Computed values

Calculations on Ge substituting for Al in Hf2Cr3Al [R-3m] (1 in 4) with r2SCAN meta-GGA yield a lattice parameter along the a axis of 4.928 Å, a length of lattice vector c of 12.91 Å, an average distance from the dopant site to its 12 nearest neighbors of 2.743 Å and a volumetric strain based on volume per atom of -0.464 %.